| Crystal | Symmetry | System | Method | Remark | Result |
|---|---|---|---|---|---|
| cubic NaLaRuTaO6 | F-43m, cubic | - | RPBE | doubtful | density of states within about 0.2 eV of the Fermi level 0.315 states/eV per atom; spin polarisation near the Fermi level -71.42 %; largest spin moment on one atom 0.746 μB |
| PtCoO2 delafossite | - | - | DFT-r2SCAN | doubtful | density of states within about 0.2 eV of the Fermi level 0.132 states/eV per atom |
| Ca3Hf3Al2C2 | P-4m2 | -0.5% uniaxial strain along [110] | revTPSS | - | density of states within about 0.2 eV of the Fermi level 0.332 states/eV per atom |
| bcc Cs | - | -1.6% uniaxial strain along [001] | DFT-PBEsol | - | density of states within about 0.2 eV of the Fermi level 1.281 states/eV per atom; mean Fermi velocity 5.325 10⁵ m/s |